Simulation summary

With PBEsol, we obtain for Co2YBGe (I4mm) a compression modulus of 145 GPa.